Simulation summary

r²SCAN predicts that ScNiRhSi3 (I4/mmm) has a modulus of elasticity in shear of 91 GPa and an E-modulus of 229 GPa.
r²SCAN predicts that U2Tc (Cmmm) has a modulus of elasticity in shear of 44 GPa and an E-modulus of 120 GPa.
r²SCAN predicts that Pt3Cd2In2 (R-3m) has a modulus of elasticity in shear of 40 GPa and an E-modulus of 109 GPa.
r²SCAN predicts that barium hexaselenodiphosphate(IV) (P2_1/c) has a modulus of elasticity in shear of 12 GPa and an E-modulus of 31 GPa.
r²SCAN predicts that Ti9O2N4 (P-3c1) has a modulus of elasticity in shear of 138 GPa and an E-modulus of 345 GPa.
r2SCAN+rVV10 predicts that PbTe2 (I4/mcm) has a modulus of elasticity in shear of 18 GPa and an E-modulus of 46 GPa.
r²SCAN predicts that titanium monoarsenide (P6_3/mmc) has a modulus of elasticity in shear of 79 GPa and an E-modulus of 197 GPa.
r2SCAN+U gives Mn3Nb6O11 (P-3m1) a modulus of elasticity in shear of 77 GPa and an E-modulus of 203 GPa.
r2SCAN+rVV10 predicts that Cd2Zn2Te3S (C2) has a modulus of elasticity in shear of 20 GPa and an E-modulus of 53 GPa.
r²SCAN gives Ca3SbBO3 (P6_3/mmc) a modulus of elasticity in shear of 46 GPa and an E-modulus of 112 GPa.
r2SCAN+rVV10 gives Ag2SiS3 (Cc) a modulus of elasticity in shear of 19 GPa and an E-modulus of 50 GPa.
r²SCAN gives Ta4FeGe (P4/mcc) a modulus of elasticity in shear of 119 GPa and an E-modulus of 301 GPa.
r²SCAN predicts that GeAs2Te4 (R-3m) has a modulus of elasticity in shear of 17.9 GPa and an E-modulus of 43.9 GPa.
r2SCAN+rVV10 predicts that Zr5Ge3 (P63/mcm) has a modulus of elasticity in shear of 83 GPa and an E-modulus of 205 GPa.
r2SCAN+rVV10 predicts that Na3Cd2In9 (Immm) has a modulus of elasticity in shear of 16 GPa and an E-modulus of 43 GPa.
r²SCAN predicts that Ca3ZnO (Pm-3m) has a modulus of elasticity in shear of 32 GPa and an E-modulus of 79 GPa.